First-principles data

At the DFT-r2SCAN level, Ca substituting for Ba in BaPtSi3 in I4mm (1 in 5) shows an energy of substitution of -0.06 eV. According to DFT-PBE, a (010)-oriented surface of ordered Hf<sub>0.5</sub>Ti<sub>0.5</sub>O<sub>2</sub> in P2<sub>1</sub>/m, monoclinic (5.5 Å film) has an electron affinity χ of 3.76 eV. According to PBE0, H substituting for O in MnO2 in P42nm (1 in 24) has a theoretical widest gap in the density of states around E<sub>F</sub> of 1.976 eV, a theoretical occupied-unoccupied gap of 1.976 eV, a total magnetic moment per cell of 1 μ_B and a maximum site-projected spin moment of 3.104 μ_B. When undoped MnO2 (β, P42/mnm) is measured, the band gap is 0.26 eV. According to DFT-PBE, CdSbS2Br in C2/m has an average distance d<sub>avg</sub> from Sb to the 5 nearest atoms of 2.755 Å. According to HSEsol, In<sub>4</sub>Ga<sub>2</sub>ScAlN<sub>8</sub> in C2, monoclinic (remark: doubtful: it includes the strain energy of another functional's geometry) has a mixing energy relative to In<sub>2</sub>GaAlN<sub>4</sub> and In<sub>2</sub>GaScN<sub>4</sub> in the I-4 structure of 10.34 meV/atom. At the HSE06@PBE level, a sheet of BiOBr shows a theoretical widest gap in the density of states around E<sub>F</sub> of 3.390 eV and a theoretical occupied-unoccupied gap of 3.390 eV. According to DFT-PBE, a bismuth-on-titanium substitution (Bi<sub>Ti</sub>) (site 2 of 2) in TaNbTiN<sub>3</sub> (tantalum niobium titanium nitride) in P-6m2, hexagonal (25% Bi) has a DOS within ~0.4 eV of E<sub>F</sub> of 0.397 states/eV per atom. According to DFT-PBE, a neutral vacant oxygen site (Va<sub>O</sub>) (next to 1 Mg and 3 Zn) in ordered Mg<sub>0.5</sub>Zn<sub>0.5</sub>O in P3m1, trigonal (36-atom cell) has a theoretical widest gap in the density of states around E<sub>F</sub> of 1.994 eV and a theoretical occupied-unoccupied gap of 1.994 eV. In the lab, Mg0.5Zn0.5O (alloy) shows a band gap of 4.5 eV (film). According to DFT-r2SCAN, the (010) surface of MgSi in P-1 (11.5 Å film) has a vacuum work function of 3.15 eV. According to HSE06@PBE, a (11-20)-oriented surface of Mg<sub>3</sub>HgSTe<sub>3</sub> in P3m1, trigonal (4.5 Å film) has a theoretical lowest direct bandgap of 3.151 eV. According to DFT-r2SCAN, a (10-10)-oriented surface of InSn intermetallic in P6<sub>3</sub>/mmc, hexagonal (12.0 Å film) has a DOS within ~0.2 eV of E<sub>F</sub> of 0.557 states/eV per atom. At the HSE06@PBE level, Al<sub>7</sub>GaTe<sub>3</sub>Se<sub>3</sub>S<sub>2</sub> in Pm, monoclinic shows a theoretical band-gap energy of 1.64 eV. At the DFT-r2SCAN level, a two-dimensional structure of PtSTe shows a lattice parameter a of 3.772 Å, a mean nearest-neighbor separation of 2.528 Å, a distance between the outermost atomic planes of 2.639 Å and an average distance d<sub>avg</sub> from S to the 3 nearest atoms of 2.487 Å. According to optB88-vdW, Sn substituting for Ga in zinc-blende GaN in F-43m (1 in 16) (remark: doubtful: it includes the strain energy of another functional's geometry) has an energy of substitution of 3.01 eV. At the mBJ level, neutral interstitial nitrogen (N<sub>i</sub>) in Si<sub>4</sub>N<sub>4</sub>SeO in Cm, monoclinic (30-atom cell) shows a total magnetic moment per cell of 1 μ_B and a maximum site-projected spin moment of 0.612 μ_B. According to PBE+D3(BJ), a sheet of 3R-MoS2 in R3m (4 layers) (remark: doubtful) has an electron affinity χ of 4.17 eV. In experiments on MoS2 (P63/mmc), the electron affinity is 4 eV. According to SevenNet-l3i5 (machine-learned potential), a two-dimensional structure of molybdenum sulfoselenide (remark: doubtful: the cell and its end members may not have kept one structure) has a mixing energy relative to isostructural MoS<sub>2</sub> and MoSe<sub>2</sub> sheets of 11.50 meV/atom. According to GW (G₀W₀@PBEsol), zinc-blende ZnS in F-43m has a theoretical band-gap energy of 2.94 eV. When it is measured, the band gap is 3.7 eV (zinc blende). According to PBE+D3, Bi<sub>4</sub>AsTe<sub>2</sub>Se<sub>2</sub>Br in Cm, monoclinic (remark: doubtful: it includes the strain energy of another functional's geometry) has a mixing energy relative to Bi<sub>4</sub>AsTe<sub>4</sub>Br and Bi<sub>4</sub>AsSe<sub>4</sub>Br in the C2/m structure of 0.286 meV/atom. According to DFT-PBEsol, a (110)-oriented surface of Ti<sub>2</sub>CN in P4/mmm, tetragonal (8.5 Å film) has a mean nearest-neighbor separation of 2.057 Å, a film thickness (nucleus to nucleus) of 6.497 Å and a smallest interatomic separation of 1.970 Å. According to r²SCAN+rVV10, a two-dimensional structure of boric oxide in R-3c, rhombohedral (3 layers) has a valence band maximum below the vacuum level of 7.51 eV. At the DFT-r2SCAN level, the (11-20) surface of Ga2In3As5 in R3m (6.3 Å film) shows a valence band maximum below the vacuum level of 5.19 eV. At the DFT-PBE level, an arsenic-on-selenium substitution (As<sub>Se</sub>) (2-fold site) in LiPSe<sub>2</sub> in Cc, monoclinic (under +2.4% of biaxial strain in the (100) plane (on the ordered crystal's own axes), 1 in 16) shows a lattice parameter a of 12.29 Å, a lattice constant b of 5.703 Å, a unit-cell edge length c of 5.667 Å, a mean distance between the dopant and its 2 nearest neighbours of 2.349 Å and a change in cell volume per atom of 0.259 %. At the DFT-PBEsol level, the (100) surface of SnSiO4 in P-421m (8.9 Å film) shows a mean nearest-neighbor separation of 1.797 Å, a film thickness (nucleus to nucleus) of 8.774 Å and a smallest interatomic separation of 1.683 Å. At the PBEsol+U level, a (100)-oriented surface of titanium orthosilicate in Cmmm, orthorhombic (12.6 Å film) shows an electron affinity χ of 5.90 eV. At the DFT-PBEsol level, the (110) surface of zinc-blende GaSb in F-43m (10.8 Å film) shows an electron affinity χ of 4.08 eV. Experimentally, the (110) surface of GaSb (F-43m) has an electron affinity of 4.06 eV (single crystal, (110) face, photoelectric threshold minus gap). At the PBE+D3(BJ) level, a bromine-on-selenium substitution (Br<sub>Se</sub>) (site 1 of 2) in InGa<sub>3</sub>Se<sub>2</sub>S<sub>2</sub> in P3m1, trigonal (12.5% Br) (remark: doubtful: the moment doesn't fit the electron count, so bands are partly filled on this k-mesh) shows a theoretical widest gap in the density of states around E<sub>F</sub> of 0.498 eV and a theoretical occupied-unoccupied gap of 0.000 eV. At the HSE06@PBE level, a (010)-oriented surface of Ga<sub>3</sub>PAs<sub>2</sub> in Imm2, orthorhombic (11.8 Å film) shows a theoretical band-gap energy of 1.58 eV. At the DFT (LDA) level, GaBAl6P8 in P1 shows a mixing energy relative to GaAl<sub>3</sub>P<sub>4</sub> and BAl<sub>3</sub>P<sub>4</sub> in the Cc structure of 4.845 meV/atom and a hole eff. mass (directional harmonic avg.) of 0.332 m_0. According to DFT-PBE, Zr2AlSb in Pmn21 has an average volume per atom of 21.5 Å^3/atom. At the PET-OMat-S (machine-learned potential) level, the (010) surface of Ta2GeSi3 in Amm2 (7.0 Å film) shows a γ<sub>surf</sub> of 1.79 J m-2. According to PET-OMat-S (machine-learned potential), a (11-20)-oriented surface of HfTiVN<sub>3</sub> (hafnium titanium vanadium nitride) in P3m1, trigonal (7.7 Å film) has a γ<sub>surf</sub> of 2.32 J m-2.